DFT results

r2SCAN on r2SCAN+rVV10 geometries predicts that a surface Hf atom (bonded to 5 O, and to F of the adsorbate; 1.2 Å below the adsorbate-free surface's top heavy atom) beside reacted ClF3 (split into ClF (on O) and 2 × F (on Hf)) on clean m-HfO2(-111) (0.76 nm⁻² coverage) (remark: other products may be lower) has a Bader effective charge of hafnium in the ground state of 2.62 e and a Bader atomic charge q(Hf) in the core-hole final state, hole charge counted of 2.77 e.
r2SCAN on r2SCAN+rVV10 geometries gives a Hf atom (in Cl4H5HfN3Ta; bonded to 3 N, and to 4 N of the surface) of the adsorbed product of the step Hf-N-H* + TaCl5 → Hf-N-TaCl4* + HCl (earlier: HfCl4 binds at N-H and loses Cl as HCl, then NH3 replaces the grafted group's Cl with NH2, releasing HCl (three times)) on (0001) surface of β-Si3N4 with NH2 and NH coverages of 6.0 and 6.0 nm⁻² (0.67 nm⁻² coverage) (remark: the product may have lower forms) a Bader effective charge of hafnium in the ground state of 2.48 e, a Bader atomic charge q(Hf) in the core-hole final state, hole charge counted of 2.52 e and a screening electrons gained by the adsorbate with the core hole (Bader count, which overstates charge transfer) of 0.48.
r2SCAN on r2SCAN+rVV10 geometries predicts that a Hf atom (bonded to 4 I, and to 2 O of the surface) of intact adsorbed HfI4 on amorphous SiO2 with 4.1 OH per nm² (coverage 0.69 per nm²) (remark: one small patch, and a learned potential made the glass; the surface is metastable, as it has a lower form) has a Bader effective charge of hafnium in the ground state of 2.15 e, a Bader atomic charge q(Hf) in the core-hole final state, hole charge counted of 1.95 e and a screening electrons gained by the adsorbate with the core hole (Bader count, which overstates charge transfer) of 0.14.
DFT-r2SCAN predicts that Hf migration by the vacancy mechanism in Ru (space group P63/mmc) (on Ru's site, paired with a vacancy of Ru) has a Q_Bader(Hf), lowest-energy state of 1.63 e, a Hf magnetic moment in the lowest-energy configuration of 0.0 μ_B, a defect-induced volume change upon relaxation, lowest-energy state of 1.8 Å³ and a shortest Hf-Ru distance in the lowest-energy state of 2.64 Å.